Computed values

alpha-cristobalite SiO2 (101) surface carrying 4.9 × 10¹⁴ single silanols/cm², band of the bend of OH bonded to Si (the higher in wavenumber of 2 such; one mode per cell) at the reacting site after the step O-H* + SiPh(OMe)3 → O-SiPh(OMe)2* + MeOH, in-plane cell area of 1.6 nm² | PBEsol (remark: not checked against measurements; the product may have lower forms; rough, from few k-points) | infrared intensity (per cell, summed over both in-plane directions) 43 km/mol
silicon (001) (clean, 2x1 reconstruction), band of the Si-H stretch of SiH bonded to three Si (one mode per cell) at the reacting site after the step SnH4(g) → SnH3* + H* (at the two atoms of one dimer (bare Si and bare Si)), in-plane cell area of 2.4 nm² | r2SCAN+rVV10 (remark: not checked against measurements; this method's intensities are noisy on Si and Ge, and weak ones by twofold or more; the product may have lower forms) | infrared intensity (per cell, field normal to the surface) 11 km/mol
β-Si3N4(0001) covered with NH2 (6.0 nm⁻²) and NH (6.0 nm⁻²), band of the antisymmetric C-H stretch of CH3 bonded to C (2 modes per cell) at the reacting site after the step N-H* + Si(nPr)Cl3 → N-Si(nPr)Cl2* + HCl, in-plane cell area of 1.5 nm² | PBEsol (remark: not checked against measurements; the product may have lower forms; rough, from few k-points) | infrared intensity (per cell, summed over both in-plane directions) 60 km/mol